Al2In3Zr3 (P-62m) by r²SCAN => enthalpy of formation -0.4 eV/atom